{"compound": "Sn4SiGe3", "space_group": "Pmm2", "system": "+2.25% shear strain between [001] and [100]", "method": "DFT (LDA)", "electronic DOS in a window of about ±0.2 eV centered on the Fermi energy [states/eV per atom]": 0.125, "E_strain [meV atom⁻¹]": 1.465, "shear stress σs [GPa]": 0.775}
{"compound": "trichromium silicide", "space_group": "Fm-3m", "system": "uniaxial strain ε = +1.6% along [001]", "method": "DFT-PBEsol", "electronic DOS in a window of about ±0.2 eV centered on the Fermi energy [states/eV per atom]": 0.852, "mean carrier speed at the Fermi energy [10⁵ m/s]": 2.931, "spin polarisation near the Fermi level [%]": -2.46, "largest atomic spin magnetic moment [μ_B]": 0.629, "E_strain [meV atom⁻¹]": 1.363, "applied uniaxial stress (σ > 0 for tension) [GPa]": 2.257}
{"compound": "Al2 Cu1 Ir1", "space_group": "P-6m2", "system": "constrained to the NiCuAl2 lattice", "method": "DFT-HSE06", "electronic DOS in a window of about ±0.2 eV centered on the Fermi energy [states/eV per atom]": 0.408}
{"compound": "Cu3 Mg2 S4 Te1", "space_group": "R3m", "system": "uniaxial strain ε = +1.5% along [0001]", "method": "r2SCAN-L", "electronic DOS in a window of about ±0.2 eV centered on the Fermi energy [states/eV per atom]": 0.668}
{"compound": "dizirconium silicide", "space_group": "I4/mcm", "method": "DFT-r2SCAN", "electronic DOS in a window of about ±0.2 eV centered on the Fermi energy [states/eV per atom]": 0.465, "unscreened plasma energy averaged over polarisation directions [eV]": 3.548, "Drude ħω_p (ab-plane component) [eV]": 2.825, "unscreened plasma frequency along c [eV]": 4.670, "bulk resistivity × MFP, directional mean [10⁻¹⁶ Ω m²]": 19.20, "resistivity–mean free path product in the basal plane [10⁻¹⁶ Ω m²]": 27.43}
{"compound": "Ba1 Ca3 Pd1", "space_group": "Pm-3m", "method": "DFT-r2SCAN", "remark": "doubtful", "electronic DOS in a window of about ±0.2 eV centered on the Fermi energy [states/eV per atom]": 0.831}
{"compound": "Al1 Nb1", "space_group": "P21/m", "system": "constrained to the VAl lattice", "method": "rev-vdW-DF2", "electronic DOS in a window of about ±0.2 eV centered on the Fermi energy [states/eV per atom]": 0.589, "mean carrier speed at the Fermi energy [10⁵ m/s]": 3.989}
{"compound": "Au4 Ba1 Pt1", "space_group": "Cmmm", "system": "pressure: 1 GPa", "method": "HISS", "electronic DOS in a window of about ±0.2 eV centered on the Fermi energy [states/eV per atom]": 0.247}
{"compound": "Ti4Zn3Hg", "space_group": "I4/mmm", "method": "DFT-PBEsol", "electronic DOS in a window of about ±0.2 eV centered on the Fermi energy [states/eV per atom]": 1.111, "spin polarisation near the Fermi level [%]": -12.23, "VRH shear modulus G [GPa]": 40.33, "polycrystalline Young's modulus (Hill) [GPa]": 108.8, "stiffness matrix element C11 [GPa]": 128.9, "stiffness matrix element C12 [GPa]": 114.4}
{"compound": "Mo5 Nb1 Ru2", "space_group": "I4/mmm", "method": "r2SCAN+SOC", "electronic DOS in a window of about ±0.2 eV centered on the Fermi energy [states/eV per atom]": 1.175}
{"compound": "Al1 Cu1 Ga1", "space_group": "P4/nmm", "method": "DFT-HSE06", "electronic DOS in a window of about ±0.2 eV centered on the Fermi energy [states/eV per atom]": 0.260}
{"compound": "Nb4N3", "space_group": "Cmmm", "method": "DFT-HSE06", "electronic DOS in a window of about ±0.2 eV centered on the Fermi energy [states/eV per atom]": 0.361}
{"compound": "Pt2 Se4 Te2 Ti1", "space_group": "P-3m1", "method": "rVV10", "electronic DOS in a window of about ±0.2 eV centered on the Fermi energy [states/eV per atom]": 0.404, "spin polarisation near the Fermi level [%]": 50.48, "largest atomic spin magnetic moment [μ_B]": 0.306}
{"compound": "Al2 Ga2 N3 P1", "space_group": "Pmm2", "method": "WC", "electronic DOS in a window of about ±0.2 eV centered on the Fermi energy [states/eV per atom]": 0.034}
{"compound": "Cu2 Ge1 S1 Te2", "space_group": "Imm2", "system": "uniaxial strain ε = +3% along [001]", "method": "r2SCAN+D3(BJ)-ATM+SOC", "electronic DOS in a window of about ±0.2 eV centered on the Fermi energy [states/eV per atom]": 0.230, "E_strain [meV atom⁻¹]": 2.352, "applied uniaxial stress (σ > 0 for tension) [GPa]": 1.087}
{"compound": "K1 S8", "space_group": "I4/mmm", "method": "DFT-PBEsol", "electronic DOS in a window of about ±0.2 eV centered on the Fermi energy [states/eV per atom]": 0.518}
{"compound": "TiMn2Ga", "space_group": "Fm-3m", "system": "on the lattice of WMn2Ga", "method": "WC", "remark": "doubtful", "electronic DOS in a window of about ±0.2 eV centered on the Fermi energy [states/eV per atom]": 0.630, "mean carrier speed at the Fermi energy [10⁵ m/s]": 1.858, "spin polarisation near the Fermi level [%]": -59.77, "largest atomic spin magnetic moment [μ_B]": 1.951}
{"compound": "VMoIrCu", "space_group": "Pmmm", "method": "DFT-r2SCAN", "electronic DOS in a window of about ±0.2 eV centered on the Fermi energy [states/eV per atom]": 0.610, "mean carrier speed at the Fermi energy [10⁵ m/s]": 4.559, "unscreened plasma energy averaged over polarisation directions [eV]": 5.739, "bulk resistivity × MFP, directional mean [10⁻¹⁶ Ω m²]": 8.598}
{"compound": "Ca1 In1 N1", "space_group": "P4/nmm", "method": "HSE12s", "electronic DOS in a window of about ±0.2 eV centered on the Fermi energy [states/eV per atom]": 0.100}
{"compound": "B20 nickel monosilicide", "space_group": "P213", "system": "[111] axis strained by +2.4%, remaining dimensions unchanged", "method": "r2SCAN+rVV10", "electronic DOS in a window of about ±0.2 eV centered on the Fermi energy [states/eV per atom]": 0.319}
{"compound": "Heusler MnPd2In", "system": "pressure: 10 GPa", "method": "DFT-r2SCAN", "electronic DOS in a window of about ±0.2 eV centered on the Fermi energy [states/eV per atom]": 0.396, "mean carrier speed at the Fermi energy [10⁵ m/s]": 8.559, "spin polarisation near the Fermi level [%]": -18.52, "largest atomic spin magnetic moment [μ_B]": 4.212, "expt.": "MnPd2In (cubic, Fm-3m) at ambient pressure: ordered moment = 4.3 μB (for Mn, 4.2 K)"}
{"compound": "ordered Al0.75Ga0.25", "space_group": "Pm-3m", "method": "SCAN", "electronic DOS in a window of about ±0.2 eV centered on the Fermi energy [states/eV per atom]": 0.394, "mean carrier speed at the Fermi energy [10⁵ m/s]": 12.61}
{"compound": "Ga4 N1 P2 Sb1", "space_group": "P-4m2", "method": "DFT (LDA)", "electronic DOS in a window of about ±0.2 eV centered on the Fermi energy [states/eV per atom]": 0.114}
{"compound": "Ca1 Rh1 Sn3", "space_group": "I4mm", "method": "rSCAN", "electronic DOS in a window of about ±0.2 eV centered on the Fermi energy [states/eV per atom]": 0.378}
{"compound": "Ge1 In1 Te2", "space_group": "R-3m", "system": "uniaxial strain ε = +1% along [1-100]", "method": "LDA (VWN)", "electronic DOS in a window of about ±0.2 eV centered on the Fermi energy [states/eV per atom]": 0.444, "mean carrier speed at the Fermi energy [10⁵ m/s]": 7.167}
{"compound": "In1 V2", "space_group": "I4/mmm", "method": "r2SCAN+SOC", "electronic DOS in a window of about ±0.2 eV centered on the Fermi energy [states/eV per atom]": 0.633, "mean carrier speed at the Fermi energy [10⁵ m/s]": 3.810}
{"compound": "Sn1 Zr3", "space_group": "I4/mmm", "method": "DFT-HSE06", "electronic DOS in a window of about ±0.2 eV centered on the Fermi energy [states/eV per atom]": 0.652, "mean carrier speed at the Fermi energy [10⁵ m/s]": 4.283}
{"compound": "Hf2TiCN2", "space_group": "I4/mmm", "system": "on the lattice of Hf2ZrCN2", "method": "r2SCAN-L", "electronic DOS in a window of about ±0.2 eV centered on the Fermi energy [states/eV per atom]": 0.307}
{"compound": "Fe1 Sb1 V1", "space_group": "P63/mmc", "system": "[1-100] axis strained by +3%, remaining dimensions unchanged", "method": "DFT-HSE06", "electronic DOS in a window of about ±0.2 eV centered on the Fermi energy [states/eV per atom]": 0.411}
{"compound": "Ti1 V1 W1", "space_group": "P3m1", "method": "DFT-r2SCAN", "electronic DOS in a window of about ±0.2 eV centered on the Fermi energy [states/eV per atom]": 1.130, "mean carrier speed at the Fermi energy [10⁵ m/s]": 2.926, "unscreened plasma energy averaged over polarisation directions [eV]": 4.815, "Drude ħω_p (ab-plane component) [eV]": 4.528, "unscreened plasma frequency along c [eV]": 5.342, "bulk resistivity × MFP, directional mean [10⁻¹⁶ Ω m²]": 7.872}
{"compound": "Mo1 S4 Se2 Ti2", "space_group": "P-6m2", "method": "rVV10", "electronic DOS in a window of about ±0.2 eV centered on the Fermi energy [states/eV per atom]": 0.490}
{"compound": "C1 Rh2 Ru1 Y1", "space_group": "P4/mmm", "method": "WC", "electronic DOS in a window of about ±0.2 eV centered on the Fermi energy [states/eV per atom]": 0.646}